{"compound": "KAlH₃", "space_group": "Imm2, no. 44", "method": "DFT (r2SCAN)", "minimum aluminum–hydrogen bond distance d_min [Å]": 1.64, "minimum potassium–hydrogen bond distance d_min [Å]": 2.64}
{"compound": "KPuO(AsO₄)", "space_group": "C2/c, no. 15", "method": "DFT (r2SCAN)", "minimum arsenic–oxygen bond distance d_min [Å]": 1.69, "minimum plutonium–oxygen bond distance d_min [Å]": 2.08, "minimum potassium–oxygen bond distance d_min [Å]": 2.61}
{"compound": "SrAuGe", "space_group": "P6̄m2, no. 187", "method": "DFT (r2SCAN)", "minimum gold–germanium bond distance d_min [Å]": 2.56, "minimum strontium–gold bond distance d_min [Å]": 3.39}
{"compound": "Pd12Ag3Al", "space_group": "P4/mmm", "method": "DFT (r2SCAN)", "minimum palladium–aluminum bond distance d_min [Å]": 2.69, "minimum Pd–Pd interatomic distance [Å]": 2.69, "minimum palladium–silver bond distance d_min [Å]": 2.79}
{"compound": "Sr₃Pd₂As₃", "space_group": "Cmcm, no. 63", "method": "r2SCAN+rVV10", "minimum As–As interatomic distance [Å]": 2.49, "minimum palladium–arsenic bond distance d_min [Å]": 2.52, "minimum strontium–palladium bond distance d_min [Å]": 3.11, "minimum strontium–arsenic bond distance d_min [Å]": 3.13}
{"compound": "Sb3AsTe6", "space_group": "P21/m", "method": "r2SCAN+rVV10", "minimum arsenic–tellurium bond distance d_min [Å]": 2.63, "minimum antimony–tellurium bond distance d_min [Å]": 2.83}
{"compound": "Tl₄AlF₇", "space_group": "C2/m, no. 12", "method": "r2SCAN+rVV10", "minimum aluminum–fluorine bond distance d_min [Å]": 1.78, "minimum thallium–fluorine bond distance d_min [Å]": 2.43}
{"compound": "Y₅Sn₄", "space_group": "Pnma, no. 62", "method": "DFT (r2SCAN)", "minimum Sn–Sn interatomic distance [Å]": 3.04, "minimum yttrium–tin bond distance d_min [Å]": 3.07}